First-principles data

optB88-vdW gives NaInTe [Cmcm, No. 63] (remark: doubtful: it includes the strain energy of another functional's geometry) a formation energy of -0.60 eV per atom.